Simulation summary

LDA (VWN) predicts that CsBrCl2 (space group P63/mmc) has a theoretical minimum direct energy gap of 2.406 eV.